First-principles data

NbW (space group Fd-3m) by r2SCAN meta-GGA (remark: without LO-TO splitting) -> highest zone-center phonon 252 cm⁻¹
Au2CrO2 (space group P-3m1) by CHGNet 0.3.0 (machine-learned potential) (remark: without LO-TO splitting) -> highest zone-center phonon 480 cm⁻¹
Sc2HfInC (space group P4/mmm), uniaxially strained by +1.5% along [110], zero transverse strain by HSE06 hybrid DFT (remark: without LO-TO splitting) -> highest zone-center phonon 548 cm⁻¹
BiN2F5 (space group Immm), [010], [100] shear strain component = +2.4% by r2SCAN+D3(BJ) (remark: doubtful: the cell may not be fully relaxed; without LO-TO splitting) -> highest zone-center phonon 2413 cm⁻¹
TiAgAl3 (space group P3m1) by EAM (force field) (remark: without LO-TO splitting) -> highest zone-center phonon 272 cm⁻¹
Al2WO6 (space group P-31m) by DFT (PBEsol) (remark: without LO-TO splitting) -> highest zone-center phonon 860 cm⁻¹
Y2PdAg (space group Amm2) by HSE06 hybrid DFT (remark: without LO-TO splitting) -> highest zone-center phonon 177 cm⁻¹
beta-SrBr2 (space group Fm-3m) by HSE06 hybrid DFT (remark: without LO-TO splitting) -> highest zone-center phonon 110 cm⁻¹
Fe3Ge (space group Pm-3m), uniaxially strained by -3% along [111], zero transverse strain by DFT (PBEsol) (remark: without LO-TO splitting) -> highest zone-center phonon 313 cm⁻¹
Sr2MoO5 (space group C2), under 6 GPa by DFT (PBEsol) (remark: without LO-TO splitting) -> highest zone-center phonon 809 cm⁻¹
Sc2CuIn (space group P4/mmm) by PET-MAD-S 1.6 (machine-learned potential) (remark: without LO-TO splitting) -> highest zone-center phonon 234 cm⁻¹
AgGaSSe (space group R3m) by r2SCAN+D3(BJ) (remark: without LO-TO splitting) -> highest zone-center phonon 341 cm⁻¹
CuAuIn2 (space group P4/mmm), under 10 GPa by MACE-MPA-0 (machine-learned potential) (remark: without LO-TO splitting) -> highest zone-center phonon 210 cm⁻¹
Mo2Pd5Ir (space group Amm2), [100], [001] shear strain component = +1.12% by DFT (PBEsol) (remark: without LO-TO splitting) -> highest zone-center phonon 233 cm⁻¹
Mo2TiSi3 (space group Amm2), -1.5% uniaxial strain parallel to [010] by MACE-MPA-0 (machine-learned potential) (remark: without LO-TO splitting) -> highest zone-center phonon 368 cm⁻¹
TiAu2 (space group I4/mmm) by HISS (remark: without LO-TO splitting) -> highest zone-center phonon 219 cm⁻¹
CaMg5P4 (space group P-3m1) by PET-MAD-S 1.6 (machine-learned potential) (remark: without LO-TO splitting) -> highest zone-center phonon 361 cm⁻¹
LaGa2 (space group I41/amd) by PET-MAD-S 1.6 (machine-learned potential) (remark: without LO-TO splitting) -> highest zone-center phonon 215 cm⁻¹
Cr2Fe (space group P-3m1), under 2.5 GPa by SevenNet-l3i5 (machine-learned potential) (remark: without LO-TO splitting) -> highest zone-center phonon 329 cm⁻¹
Cd6ZnTe7 (space group R3m) by HSE06 hybrid DFT (remark: without LO-TO splitting) -> highest zone-center phonon 183 cm⁻¹
Hf3TiCN3 (space group Pm-3m) by SOGGA (remark: without LO-TO splitting) -> highest zone-center phonon 623 cm⁻¹
LiZnSbO4 (space group I-4) by r2SCAN meta-GGA (remark: without LO-TO splitting) -> highest zone-center phonon 735 cm⁻¹
Ba6GeO8 (space group Fm-3m) by r2SCAN meta-GGA (remark: without LO-TO splitting) -> highest zone-center phonon 469 cm⁻¹
fluorite-type platinum dialuminide by DFT (PBEsol) (remark: without LO-TO splitting) -> highest zone-center phonon 299 cm⁻¹